Computed values

[HSE06] MgAu2Al intermetallic in Fm-3m, no. 225: density of states within about 0.2 eV of the Fermi energy = 0.211 states/eV per atom, average Fermi velocity = 16.13 10⁵ m/s
[r²SCAN] La4Pd3Rh intermetallic in P-1, no. 2, P1 order with 50% unlike pairs: volume = 25.1 Å3/atom
[LDA] α-N in Pa-3 (remark: doubtful): hole effective mass mh* harmonically averaged over directions = 6.240 m_e
[HSE06] WV2O6 in C2, no spin: density of states within about 0.2 eV of the Fermi energy = 0.351 states/eV per atom
[MACE-MPA-0 (machine-learned potential)] scandium silver selenide (ScAgSe2) in P3m1, no. 156: volume = 24.4 Å3/atom
[LDA] Cd3S2Se in P63mc, no. 186, at 2 GPa: calculated direct band gap = 0.883 eV
[MACE-MPA-0 (machine-learned potential)] Hf3Cr2C4N in R3m, no. 160: G_VRH = 150.1 GPa, polycrystalline Young's modulus (Hill) = 373.4 GPa, C11 = 447.8 GPa, C12 = 156.1 GPa, C13 = 139.3 GPa, C33 = 419.4 GPa
[r²SCAN] AuCu2GaS4 in P1: enthalpy of formation = -0.38 eV atom⁻¹
[GGA-PBEsol] iron titanium sulfide (FeTi2S4) in Fd-3m, no. 227, at 4 GPa: unit-cell edge length a = 9.741 Å, ρ = 4.022 g/cc, mean nearest-neighbour (NN) spacing = 2.225 Å, d_min(Fe–first shell) = 2.149 Å, d_max from Fe to its first coordination shell = 2.152 Å, dilatation ΔV/V = -3.639 %; vs observed: FeTi2S4 (heideite, C2/m) at ambient pressure: density = 3.95 g/cm³
[r²SCAN] spinel NiIn2O4, spins ferromagnetic: density of states within about 0.4 eV of the Fermi energy = 0.455 states/eV per atom, near-EF spin polarization = -99.09 %, largest single-site spin moment (m_max) = 1.650 μ_B
[r²SCAN+SOC] Y4SnSbS2 in P2/m, no. 10: density of states within about 0.2 eV of the Fermi energy = 0.291 states/eV per atom
[LMBJ] Sr2AuAsO6 in C2/m, no. 12, -0.75% biaxial strain in the (010) plane: electron band mass = 2.55 m_e
[BEEF-vdW] Ni5PdIn9 intermetallic in P31m, no. 157 (remark: doubtful: it includes the strain energy of another functional's geometry): enthalpy of formation = -0.16 eV atom⁻¹
[r²SCAN] bismuth manganese aluminum oxide (Bi2MnAlO6) in P4/mmm, no. 123: reflectance at 589 nm = 21.31 %, refractive index at 589 nm = 2.714, k at 589 nm = 0.039, refractive index at 193 nm = 2.031, k at 193 nm = 2.066
[HSE06] LaY2O4 in Cmcm: volume = 14.7 Å3/atom
[r²SCAN] yttrium aluminum oxide (Y3AlO6) in R3, no. 146, at 9 GPa: unit-cell edge length a = 5.485 Å, cell length c = 13.72 Å, ρ = 5.431 g/cc, mean nearest-neighbour (NN) spacing = 1.993 Å
[HSE06] Nb5TaC3N3 in P3m1, no. 156: calculated band gap = 0.00 eV
[r²SCAN] Fe2Pt3Ni2 intermetallic in Cm, no. 8, -3% biaxial strain in the (010) plane: density of states within about 0.2 eV of the Fermi energy = 0.780 states/eV per atom, near-EF spin polarization = -57.47 %, largest single-site spin moment (m_max) = 3.142 μ_B
[PET-OMAD-S (machine-learned potential)] yttrium nitride (Y5N) in R-3m, no. 166: compression modulus = 49 GPa
[BEEF-vdW] Ga3AlBN5 in R3m, no. 160: hole effective mass mh* harmonically averaged over directions = 0.573 m_e
[r²SCAN] CrNi3 in Pmmm, +1% biaxial strain in the (001) plane: calculated band gap = 0.00 eV
[HSE06] zirconium indium cadmium carbide (Zr4InCdC2) in P-6m2, no. 187: density of states within about 0.2 eV of the Fermi energy = 0.336 states/eV per atom
[r²SCAN+D3(BJ)] CN6O in Pnma, no. 62, +0.75% biaxial strain in the (001) plane (remark: doubtful): electron band mass = 3.10 m_e
[r²SCAN+D3(BJ)] lithium scandium telluride (LiScTe2) in Pmma, no. 51: relative energy E_rel (reference: P-3m1 ordering) = 70.41 meV/atom
[PET-OMat-S (machine-learned potential)] Pd4AuCuSn2 in Pmmm, -4.5% biaxial strain in the (001) plane: min. optical phonon freq. at Γ (imag. as negative) = 46.69 cm-1
[HSE06] hafnium zirconium vanadium sulfide (HfZrVS6) in P3m1, no. 156: magnetic moment = 0.11 μB per atom
[OFR2] CeSF in P4/nmm, no. 129, +1.5% biaxial strain in the (001) plane: near-EF spin polarization = 97.40 %, largest single-site spin moment (m_max) = 0.901 μ_B
[GGA-PBEsol] delafossite AgAlO2 in R-3m, no. 166, -1.5% uniaxial strain along [11-20]: onset energy of strong light absorption (abs. coeff. 10/μm) = 2.856 eV, reflectance at 589 nm = 21.77 %, refractive index at 589 nm = 2.750, k at 589 nm = 0.000, refractive index at 193 nm = 0.925, k at 193 nm = 0.874
[TM] titanium vanadium chromium nitride (Ti3VCrN5) in R3m, no. 160: magnetic moment = 0.21 μB per atom
[GGA-PBEsol] ordered In0.5Ga0.5As in P3m1, no. 156, +0.8% biaxial strain in the (10-10) plane: strain energy = 1.039 meV/atom, average of the two in-plane principal stresses (tension taken as positive) = 0.911 GPa
[PET-OMat-S (machine-learned potential)] ordered Hf0.5Zr0.5O2 in Pmmn, no. 59: volume = 11.4 Å3/atom
[rev-vdW-DF2] CaBrCl in Cmmm, no. 65: electron band mass = 0.59 m_e